Calculated properties

Zr4Co7Ge6 (Im-3m) (+3% uniaxial strain along [001]) was studied in PBE, where its density of states N(E) averaged over approximately E$_F$ ± 0.4 eV equals 0.562 states/eV per atom, its energy difference ΔE with respect to the unstrained lattice equals 8.057 meV/atom and its σ$_{uniaxial}$ (tensile > 0) equals 5.979 GPa.
TiTaNbCo$_9$ (P4mm) ((110) biaxial strain, ε = +1.5%) was studied in PW91, where its density of states N(E) averaged over approximately E$_F$ ± 0.4 eV equals 1.133 states/eV per atom.
Within GFN1-xTB (tight binding), NbW$_3$Se$_8$ (Imm2) ((010) biaxial strain, ε = +2%) is found to have a density of states N(E) averaged over approximately E$_F$ ± 0.4 eV of 0.305 states/eV per atom, an energy difference ΔE with respect to the unstrained lattice of 8.086 meV/atom and a mean in-plane stress σ$_∥$ (positive = tensile) of 3.284 GPa.
Within PBEsol, Nb2AsP (Cm) (+2% uniaxial strain along [001]) is found to have a density of states N(E) averaged over approximately E$_F$ ± 0.4 eV of 0.271 states/eV per atom, an energy difference ΔE with respect to the unstrained lattice of 4.291 meV/atom and a σ$_{uniaxial}$ (tensile > 0) of 4.310 GPa.
InAg$_3$O$_2$ (Cmme) was studied in PBEsol, where its density of states N(E) averaged over approximately E$_F$ ± 0.4 eV equals 0.157 states/eV per atom.
Within PBE+D3(BJ), Sc$_3$B$_5$N$_8$ (P3m1) is found to have a density of states N(E) averaged over approximately E$_F$ ± 0.4 eV of 0.266 states/eV per atom.
Sn$_4$SSe$_7$ (Pm) was studied in PBE, where its density of states N(E) averaged over approximately E$_F$ ± 0.4 eV equals 0.228 states/eV per atom.
Within rev-vdW-DF2, Sn$_3$Pb$_3$C$_4$Ge$_2$ (P3m1) is found to have a density of states N(E) averaged over approximately E$_F$ ± 0.4 eV of 0.219 states/eV per atom.
VGe$_2$Sb (P3m1) was studied in rSCAN, where its density of states N(E) averaged over approximately E$_F$ ± 0.4 eV equals 0.586 states/eV per atom.
Ta$_2$CrC$_2$ (R$\bar{3}$m) (AFM stacking of FM (0001) layers) was studied in PBEsol, where its density of states N(E) averaged over approximately E$_F$ ± 0.4 eV equals 0.561 states/eV per atom, its largest single-site spin moment (m$_{max}$) equals 1.468 μ_B and its energy referenced to the state obtained from a ferromagnetic (FM) initial guess equals -6.81 meV per Cr atom.
FeTaO$_2$Se$_2$ (Cmmm) was studied in LDA (remark: not the ground state; doubtful), where its density of states N(E) averaged over approximately E$_F$ ± 0.4 eV equals 0.679 states/eV per atom.
Hf$_5$Ti$_3$N$_8$ (C2/m) ([010]–[001] shear strain: +3.6%) was studied in PBEsol, where its density of states N(E) averaged over approximately E$_F$ ± 0.4 eV equals 0.360 states/eV per atom, its energy difference ΔE with respect to the unstrained lattice equals 7.450 meV/atom and its shearing stress equals 6.315 GPa.
Within r²SCAN, HfTaN$_2$ (Amm2) is found to have a density of states N(E) averaged over approximately E$_F$ ± 0.4 eV of 0.308 states/eV per atom.
Pb$_3$P$_2$As$_4$I$_4$ (P3m1) was studied in PBE (remark: doubtful: the average over energy may be far from the value at the Fermi level itself, and can even change the other way), where its density of states N(E) averaged over approximately E$_F$ ± 0.4 eV equals 0.610 states/eV per atom.
Within GFN1-xTB (tight binding), Ge$_3$Si$_5$C$_4$ (P3m1) (1.5 GPa) is found to have a density of states N(E) averaged over approximately E$_F$ ± 0.4 eV of 0.278 states/eV per atom.
Within LDA, Eu$_4$Ag$_3$InAs$_4$ (P$\bar{6}$m2) (remark: doubtful) is found to have a density of states N(E) averaged over approximately E$_F$ ± 0.4 eV of 1.043 states/eV per atom and a spin polarization ratio near the Fermi energy of 72.23 %.
Within r²SCAN, TaNb4CrN6 (P3m1) is found to have a density of states N(E) averaged over approximately E$_F$ ± 0.4 eV of 0.287 states/eV per atom.
Y$_2$AsPSe$_8$ (I$\bar{4}$m2) was studied in PBEsol (remark: doubtful), where its density of states N(E) averaged over approximately E$_F$ ± 0.4 eV equals 0.264 states/eV per atom.
Mn$_5$CdS (P4/mmm) was studied in PBEsol, where its density of states N(E) averaged over approximately E$_F$ ± 0.4 eV equals 0.805 states/eV per atom and its largest single-site spin moment (m$_{max}$) equals 3.077 μ_B.
Within revTPSS, RuCo$_2$Pd$_2$Si$_{10}$ (I4mm) (12 GPa) is found to have a density of states N(E) averaged over approximately E$_F$ ± 0.4 eV of 0.270 states/eV per atom.
Within PBE, Ta2NbCo9 (P-3m1) (+1% biaxial strain in the (10-10) plane) is found to have a density of states N(E) averaged over approximately E$_F$ ± 0.4 eV of 1.117 states/eV per atom, an energy difference ΔE with respect to the unstrained lattice of 3.361 meV/atom and a mean in-plane stress σ$_∥$ (positive = tensile) of 4.620 GPa.
CoNi4Si10 (I4/m) was studied in LDA, where its density of states N(E) averaged over approximately E$_F$ ± 0.4 eV equals 0.232 states/eV per atom.
Within PBEsol, MnFeNi$_2$ (Pmmm) ((010) biaxial strain, ε = -1.5%) is found to have a density of states N(E) averaged over approximately E$_F$ ± 0.4 eV of 0.986 states/eV per atom, a largest single-site spin moment (m$_{max}$) of 2.754 μ_B, an energy difference ΔE with respect to the unstrained lattice of 4.140 meV/atom and a mean in-plane stress σ$_∥$ (positive = tensile) of -3.996 GPa.
Within RPBE, WTiV$_2$O$_8$ (Pm) ([010]–[001] shear strain: +3.6%) is found to have a density of states N(E) averaged over approximately E$_F$ ± 0.4 eV of 0.370 states/eV per atom, a spin polarization ratio near the Fermi energy of 75.14 % and a largest single-site spin moment (m$_{max}$) of 1.552 μ_B.
Within optB88-vdW, Nb$_2$WCrN$_4$ (Amm2) is found to have a density of states N(E) averaged over approximately E$_F$ ± 0.4 eV of 0.389 states/eV per atom, a spin polarization ratio near the Fermi energy of 47.07 % and a largest single-site spin moment (m$_{max}$) of 1.397 μ_B.
Within PBEsol, TiTa$_3$Co$_8$ (P3m1) is found to have a density of states N(E) averaged over approximately E$_F$ ± 0.4 eV of 1.416 states/eV per atom.
CsKNO8Br (I-4m2) was studied in PBE (remark: doubtful: the average over energy may be far from the value at the Fermi level itself, and can even change the other way), where its density of states N(E) averaged over approximately E$_F$ ± 0.4 eV equals 0.635 states/eV per atom.
Within PBEsol, Mn$_2$Fe$_2$PdNi$_{11}$ (Amm2) ((100) biaxial strain, ε = -1%) is found to have a density of states N(E) averaged over approximately E$_F$ ± 0.4 eV of 0.845 states/eV per atom, a spin polarization ratio near the Fermi energy of -21.13 %, a largest single-site spin moment (m$_{max}$) of 3.262 μ_B, an energy difference ΔE with respect to the unstrained lattice of 1.915 meV/atom and a mean in-plane stress σ$_∥$ (positive = tensile) of -2.719 GPa.
Within WC, W$_2$Mo$_2$GeSi$_7$ (P4mm) ((001) biaxial strain, ε = +1.2%) is found to have a density of states N(E) averaged over approximately E$_F$ ± 0.4 eV of 0.127 states/eV per atom.
NbWV$_2$Se$_8$ (Imm2) was studied in PBEsol, where its density of states N(E) averaged over approximately E$_F$ ± 0.4 eV equals 0.682 states/eV per atom.
LuLa$_4$Sc$_3$Si$_4$ (C2/m) (ε_[001] = +0.5%, uniaxial) was studied in PBE, where its density of states N(E) averaged over approximately E$_F$ ± 0.4 eV equals 1.061 states/eV per atom.
Within PBE, Ba$_3$SrSi$_8$ (Cmmm) ((001) biaxial strain, ε = +0.8%) is found to have a density of states N(E) averaged over approximately E$_F$ ± 0.4 eV of 0.477 states/eV per atom.